Calculations on Zr on Hf's site in HfO2 (space group Pca21) (charge -1, spin 1/2, about C1 symmetry, nucleus: O with 2 Hf at 2.02 to 2.07 Å and 1 Zr at 2.16 Å, 2.16 Å from the atom with the most spin) with DFT-HSE06 (remark: the electron may be partly the host's own) yield a principal ¹⁷O hyperfine value (smallest in size) of 0.46 MHz, a principal ¹⁷O hyperfine value (middle in size) of 5.37 MHz, a principal ¹⁷O hyperfine value (largest in size) of 6.58 MHz and a core-polarization part of the isotropic ¹⁷O hyperfine coupling of -0.27 MHz.
With r2SCAN on HSE06 geometries, we obtain for a defect pair of an interstitial K atom and a B-for-Si substitution in α-quartz SiO2 (charge +1, spin 1/2, about C1 symmetry, nucleus: O with 1 Si at 1.65 Å and 1 K at 2.44 Å, with the most spin) (remark: in a test radical the isotropic part was over 25% off the all-electron value) an isotropic ¹⁷O hyperfine coupling a of -92.5 MHz and an axial ¹⁷O hyperfine coupling b (A∥ = a + 2b) of -129 MHz.